Simulation summary

crystal	symmetry	functional	result	measured
CaZrP2	R-3m	MACE-MPA-0 (machine-learned potential)	Voigt–Reuss–Hill shear modulus 55.43 GPa; VRH-averaged elastic modulus E 134.1 GPa; C11 154.0 GPa; C12 34.30 GPa; C13 45.87 GPa; C33 132.6 GPa	-
WGe2SiO8	Immm	PET-MAD-S 1.6 (machine-learned potential)	Voigt–Reuss–Hill shear modulus 141.0 GPa; VRH-averaged elastic modulus E 355.5 GPa	-
Co3Ni5Ge2Si2	P3m1	PET-OMat-S (machine-learned potential)	Voigt–Reuss–Hill shear modulus 51.09 GPa; VRH-averaged elastic modulus E 141.1 GPa; C11 312.2 GPa; C12 213.9 GPa; C13 103.5 GPa; C33 317.6 GPa	-
Na4SbNbAs4	I222	DFT (PBE)	Voigt–Reuss–Hill shear modulus 8.28 GPa; VRH-averaged elastic modulus E 22.19 GPa; VRH Poisson's ratio 0.341; isotropic aggregate V_P 3.168 km s⁻¹; polycrystalline shear wave velocity 1.557 km s⁻¹	-
In3Ga3N2As4	Pm	MACE-MPA-0 (machine-learned potential)	Voigt–Reuss–Hill shear modulus 28.16 GPa; VRH-averaged elastic modulus E 73.98 GPa	-
zinc-blende InN	-	DFT (PBE)	Voigt–Reuss–Hill shear modulus 52.70 GPa; VRH-averaged elastic modulus E 138.5 GPa; energy relative to wurtzite 9.69 meV per atom; VRH Poisson's ratio 0.314; empirically estimated Vickers hardness 7.958 GPa; isotropic aggregate V_P 5.387 km s⁻¹	InN (wurtzite, P63mc): Knoop hardness = 1140 kgf/mm²
Mg2TiSiO6	R3	SevenNet-0+D3(BJ) (machine-learned potential)	Voigt–Reuss–Hill shear modulus 88.51 GPa; VRH-averaged elastic modulus E 227.3 GPa; C11 333.2 GPa; C12 145.8 GPa; C13 89.44 GPa; C33 281.1 GPa	-
HgZnSSe	R3m	PET-OMAD-S (machine-learned potential)	Voigt–Reuss–Hill shear modulus 20.68 GPa; VRH-averaged elastic modulus E 55.66 GPa; C11 91.80 GPa; C12 44.49 GPa; C13 41.17 GPa; C33 105.2 GPa	-